First-principles data

W4S4TeSe3 (Cm)
functional: rev-vdW-DF2
E_f: -0.67 eV per atom